Simulation summary

Q: What does PBEsol on HSE06 geometries give for a P antisite on the In site in zincblende InP (charge +1, spin 1/2, about C3v symmetry, nucleus: In with 4 P at 2.54 to 2.61 Å, 6.44 Å from the atom with the most spin, mean of 3 alike) (remark: its structure isn't quite that of the measured centre; the isotropic part lacks core polarization)?
A: The A$_{iso}$(¹¹⁵In) is 99.1 MHz and the anisotropic ¹¹⁵In hyperfine interaction constant b (A∥ = a + 2b) is 4.93 MHz.

Task: estimate the HSE06 result for the Mg–Ti complex (Mg$_\text{In}$–Ti$_\text{In}$) in bixbyite In$_{2}$O$_{3}$ (space group Ia-3, No. 206) (charge +1, spin 1/2, on the In site with 6 O at a mean 2.18 Å and the In site with 6 O at a mean 2.19 Å, about C1 symmetry, nucleus: In with 6 O at 2.15 to 2.32 Å, 3.65 Å from the atom with the most spin) (remark: a lower, rearranged state exists; the isotropic part lacks core polarization).
Answer: A$_{iso}$(¹¹⁵In) -21.2 MHz and anisotropic ¹¹⁵In hyperfine interaction constant b (A∥ = a + 2b) -0.80 MHz

Task: estimate the PBEsol on HSE06 geometries result for Sn on In's site next to a vacancy of In in InGaZnO4 (space group P2/m) (Ga and Zn ordered in rows, charge -1, spin 1/2, on the In site with 6 O at a mean 2.19 Å and the In site with 6 O at a mean 2.19 Å, about C1 symmetry, nucleus: In with 6 O at 2.11 to 2.27 Å, 3.98 Å from the atom with the most spin) (remark: the isotropic part lacks core polarization).
Answer: A$_{iso}$(¹¹⁵In) -13.1 MHz and anisotropic ¹¹⁵In hyperfine interaction constant b (A∥ = a + 2b) 0.12 MHz